Calculated properties

stepped Si(001)-(2×1) with rebonded SB steps, H-terminated except at the reaction site, reaction Si2H6(g) → Si2H5* + H* (dissociative adsorption) at the two atoms of the upper terrace's last dimer (bare Si and bare Si), 4.73 nm² cell; transition-state theory on HSE06-D3(BJ)//r2SCAN+rVV10 with a ωB97M-V cluster correction (remark: r2SCAN+rVV10 missed its lab check on barriers; a bare dimer is flat rather than buckled in some state); log₁₀ of the rate of crossing the barrier from the gas, per free site, in s⁻¹, at p = 1 Torr and T = 400 °C 3.0; log₁₀ of the rate of crossing the barrier from the gas, per free site, in s⁻¹, at p = 1 Torr and T = 600 °C 2.7; log₁₀ of the rate of crossing the barrier from the gas, per free site, in s⁻¹, at p = 1 Torr and T = 800 °C 2.5; log₁₀ of the rate of crossing the barrier from the gas, per free site, in s⁻¹, at p = 1 Torr and T = 1000 °C 2.5